Simulation summary

wurtzite aluminum nitride [P6$_{3}$mc], Pt$_{Al}$, charge state +1, 2 unpaired electrons
functional: HSE06
remark: its small supercell probably lowers the symmetry
nearest-neighbor Pt–N distance: 2.02 Å
Pt–N stretching force constant for the nearest N atom: 11.1 eV/Å²
platinum–nitrogen separation for the 2nd through 4th closest neighboring nitrogen atoms: 2.04 Å
Pt–N stretching force constant for the 2nd to 4th nearest N atoms: 6.9 eV/Å²